DFT results

At the r2SCAN ΔSCF on r2SCAN+rVV10 geometries level, a surface Ru atom (bonded to 9 Ru, and to In of the adsorbate; level with the adsorbate-free surface's top heavy atom; one of 3 alike) beside reacted InCl3 (split into ClIn (on Ru) and 2 × Cl (on Ru)) on adsorbate-free Ru(0001) (coverage 0.99 per nm²) (remark: its lab check passed, but had no case like this; other products may be lower) shows an E_B(Ru 3d5/2) (E_F = 0, calibrated to one experimental line) of 279.61 eV, a Ru 3d5/2 binding energy shift relative to the substrate peak of -0.38 eV, an initial-state Ru 3d5/2 chemical shift referenced to the substrate signal of -0.34 eV and a final-state component of the Ru 3d5/2 CLS (referenced to the substrate line) of -0.04 eV.